DFT results

## Ag$_{3}$As$_{2}$Cs$_{3}$ (R$\bar{3}$m)
LDA results
effective mass of electrons: 0.36 m_e

## rhombohedral Al4C3 (R-3m), -2% biaxial strain in the (10-10) plane
PBEsol on HSE06 bands with spin–orbit coupling results
direction-averaged μ$_{e}$ at 300 K: 190.7 cm2/V·s
300 K electron mobility averaged within the strain plane: 120.9 cm2/V·s
electron mobility μ$_{e}$ normal to the strain plane at 300 K: 330.1 cm2/V·s
hole mobility at 300 K averaged over x, y and z: 57.88 cm2/V·s
average hole mobility in the strained plane at 300 K: 78.79 cm2/V·s
μ$_{h}$ (300 K, perpendicular to the strained plane): 16.04 cm2/V·s

## BiI$_{4}$Sb$_{3}$Te$_{4}$ (P3m1)
HSE06+D3(BJ) results
cell volume per atom: 34.2 Å³ per atom

## ClF$_{3}$H$_{2}$Na$_{2}$ (Pm), +3% biaxial strain in the (001) plane
GGA-PBEsol results
strain energy per atom: 2.886 meV atom⁻¹
average of the two in-plane principal stresses (tension taken as positive): 1.026 GPa